First-principles data

r²SCAN on r²SCAN+rVV10 geometries gives an m-Hf0.5Zr0.5O2 (001) slab in vacuum (P21/c, 6 cation layers) (alternate Hf and Zr planes, 2×1 cell, no passivation, 2 Y for Hf and 1 V_O per 53 Å² of cell area, dopants in the topmost cation layer of the face with the lower vacuum level before doping) (remark: the same calculation in r2SCAN+rVV10 missed its lab check) a segregation energy relative to the middle of the film (negative = favorable) of -0.717 eV per Y.